DFT results

At the r²SCAN+rVV10 level, non-crystalline Hf0.42Si0.3Al0.28O1.86 (remark: a learned potential made the glass) shows a density ρ of 5.632 g/cm^3, a Young modulus of 110 GPa, a ⟨CN_cation⟩ of 5.09, a bond length (mean) of 1.917 Å and a formation energy of -3.33 eV atom⁻¹.

At the r²SCAN+rVV10 level, non-crystalline Ge22Se7Si8Te63 (remark: a learned potential made the glass) shows a density ρ of 5.009 g/cm^3, a Young modulus of 19.1 GPa, a mean coordination number ⟨r⟩ of 2.61, a bond length (mean) of 2.605 Å and a formation energy of 0.0116 eV atom⁻¹.

According to r²SCAN+rVV10, amorphous ZrO2-SiO2-HfO2 (molar ratio 44:29:27) (remark: a learned potential made the glass) has a density ρ of 5.607 g/cm^3, a Young modulus of 113 GPa, a ⟨CN_cation⟩ of 5.64, a bond length (mean) of 2.021 Å and a formation energy of -3.45 eV atom⁻¹.

According to r²SCAN+rVV10, non-crystalline Zn0.41Mg0.3Ge0.19Sn0.1O1.29 (remark: a learned potential made the glass) has a density ρ of 4.826 g/cm^3, a Young modulus of 105 GPa, a ⟨CN_cation⟩ of 4.64, a bond length (mean) of 1.977 Å and a formation energy of -2.01 eV atom⁻¹.

At the r²SCAN+rVV10 level, non-crystalline La0.55Si0.45OxNy (N/(N+O) = 0.22) (remark: a learned potential made the glass) shows a density ρ of 5.027 g/cm^3, a Young modulus of 88.1 GPa, a ⟨CN_cation⟩ of 5.66, a bond length (mean) of 2.252 Å and a formation energy of -3.00 eV atom⁻¹.

At the r²SCAN+rVV10 level, amorphous Sb21As19Se35Te25 (remark: a learned potential made the glass) shows a density ρ of 5.241 g/cm^3, a Young modulus of 18.5 GPa, a mean coordination number ⟨r⟩ of 2.51, a bond length (mean) of 2.650 Å and a formation energy of -0.0416 eV atom⁻¹.

According to r²SCAN+rVV10, non-crystalline Hf0.66Al0.23Mg0.11O1.775 (remark: a learned potential made the glass) has a density ρ of 7.918 g/cm^3, a Young modulus of 156 GPa, a ⟨CN_cation⟩ of 5.87, a bond length (mean) of 2.047 Å and a formation energy of -3.56 eV atom⁻¹.

According to r²SCAN+rVV10, non-crystalline Ta0.81Al0.19O2.31 (remark: a learned potential made the glass) has a density ρ of 6.881 g/cm^3, a Young modulus of 93.9 GPa, a ⟨CN_cation⟩ of 5.40, a bond length (mean) of 1.934 Å and a formation energy of -3.04 eV atom⁻¹.

According to r²SCAN+rVV10, non-crystalline Zn0.76Mg0.24O (remark: a learned potential made the glass) has a density ρ of 4.883 g/cm^3, a Young modulus of 92.5 GPa, a ⟨CN_cation⟩ of 4.11, a bond length (mean) of 1.983 Å and a formation energy of -1.82 eV atom⁻¹.

At the r²SCAN+rVV10 level, non-crystalline Ge25Se53Si8Te14 (remark: a learned potential made the glass) shows a density ρ of 4.290 g/cm^3, a Young modulus of 18.7 GPa, a mean coordination number ⟨r⟩ of 2.66 and a formation energy of -0.201 eV atom⁻¹.

At the r²SCAN+rVV10 level, non-crystalline Sn0.39Zn0.25Al0.24Zr0.12O1.63 (remark: a learned potential made the glass) shows a density ρ of 5.563 g/cm^3, a Young modulus of 130 GPa, a ⟨CN_cation⟩ of 5.28, a bond length (mean) of 2.008 Å and a formation energy of -2.30 eV atom⁻¹.

According to r²SCAN, a-Zr0.8Ti0.2 (remark: a learned potential made the glass) has a density ρ of 6.199 g/cm^3, a mean coordination number ⟨r⟩ of 12.2, a bond length (mean) of 3.150 Å and a formation energy of 0.135 eV atom⁻¹.

At the r²SCAN+rVV10 level, non-crystalline Ge28Sb36Se36 (remark: a learned potential made the glass) shows a density ρ of 5.304 g/cm^3, a Young modulus of 29.9 GPa, a mean coordination number ⟨r⟩ of 2.99, a bond length (mean) of 2.628 Å and a formation energy of -0.0354 eV atom⁻¹.

According to r²SCAN+rVV10, non-crystalline Si0.86Al0.14O1.93 (remark: a learned potential made the glass) has a density ρ of 2.329 g/cm^3, a Young modulus of 74.4 GPa, a ⟨CN_cation⟩ of 4.01, a bond length (mean) of 1.635 Å and a formation energy of -2.98 eV atom⁻¹.

According to r²SCAN+rVV10, amorphous Ti61Hf26Nb13 oxide (remark: a learned potential made the glass) has a density ρ of 5.509 g/cm^3, a Young modulus of 122 GPa, a ⟨CN_cation⟩ of 5.86, a bond length (mean) of 1.993 Å and a formation energy of -3.34 eV atom⁻¹.

At the r²SCAN+rVV10 level, amorphous As32Ge25Se43 (remark: a learned potential made the glass) shows a density ρ of 4.555 g/cm^3, a Young modulus of 24.0 GPa, a mean coordination number ⟨r⟩ of 2.83, a bond length (mean) of 2.437 Å and a formation energy of -0.0744 eV atom⁻¹.

At the r²SCAN+rVV10 level, non-crystalline Ti0.64Ga0.31Ge0.05O1.845 (remark: a learned potential made the glass) shows a density ρ of 4.311 g/cm^3, a Young modulus of 125 GPa, a ⟨CN_cation⟩ of 5.33, a bond length (mean) of 1.928 Å and a formation energy of -2.86 eV atom⁻¹.

At the r²SCAN+rVV10 level, non-crystalline Zr0.93Hf0.07O2 (remark: a learned potential made the glass) shows a density ρ of 5.828 g/cm^3, a Young modulus of 137 GPa, a ⟨CN_cation⟩ of 6.60, a bond length (mean) of 2.134 Å and a formation energy of -3.66 eV atom⁻¹.

According to r²SCAN+rVV10, non-crystalline In0.42Sn0.27Ge0.18Zr0.13O1.79 (remark: a learned potential made the glass) has a density ρ of 6.161 g/cm^3, a Young modulus of 106 GPa, a ⟨CN_cation⟩ of 5.57, a bond length (mean) of 2.076 Å and a formation energy of -2.02 eV atom⁻¹.

At the r²SCAN+rVV10 level, amorphous In48Si30Sn22 oxide (remark: a learned potential made the glass) shows a density ρ of 5.444 g/cm^3, a Young modulus of 96.4 GPa, a ⟨CN_cation⟩ of 5.15, a bond length (mean) of 2.009 Å and a formation energy of -2.14 eV atom⁻¹.

According to r²SCAN+rVV10, amorphous Ge31S54Se15 (remark: a learned potential made the glass) has a density ρ of 3.023 g/cm^3, a Young modulus of 16.1 GPa, a mean coordination number ⟨r⟩ of 2.61, a bond length (mean) of 2.259 Å and a formation energy of -0.249 eV atom⁻¹.

According to r²SCAN+rVV10, non-crystalline In0.78Ga0.22O1.5 (remark: a learned potential made the glass) has a density ρ of 6.583 g/cm^3, a Young modulus of 107 GPa, a ⟨CN_cation⟩ of 5.46, a bond length (mean) of 2.115 Å and a formation energy of -1.82 eV atom⁻¹.

At the r²SCAN+rVV10 level, non-crystalline Ge29Si22Te49 (remark: a learned potential made the glass) shows a density ρ of 4.808 g/cm^3, a Young modulus of 30.1 GPa, a mean coordination number ⟨r⟩ of 3.01, a bond length (mean) of 2.570 Å and a formation energy of 0.0641 eV atom⁻¹.

At the r²SCAN+rVV10 level, non-crystalline Hf0.36Al0.24Ti0.23Si0.17O1.88 (remark: a learned potential made the glass) shows a density ρ of 5.656 g/cm^3, a Young modulus of 125 GPa, a ⟨CN_cation⟩ of 5.40, a bond length (mean) of 1.949 Å and a formation energy of -3.36 eV atom⁻¹.